Simulation summary

Task: estimate the EAM (force field) result for Fe$_{3}$Co$_{2}$Ni$_{3}$ (P4mm) (remark: without LO-TO splitting).
Answer: ω$_{max}$(Γ) 309 cm-1

Task: estimate the PET-MAD-S 1.6 (machine-learned potential) result for YZrSe$_{3}$ (P2$_{1}$/m) (remark: without LO-TO splitting).
Answer: ω$_{max}$(Γ) 232 cm-1

Task: estimate the SevenNet-l3i5 (machine-learned potential) result for In$_{3}$Ga$_{4}$Ge$_{2}$ (P$\bar{6}$2m) (remark: without LO-TO splitting).
Answer: ω$_{max}$(Γ) 122 cm-1

Task: estimate the PET-OMat-S (machine-learned potential) result for CrAg8 (I4/mmm) (remark: without LO-TO splitting).
Answer: ω$_{max}$(Γ) 166 cm-1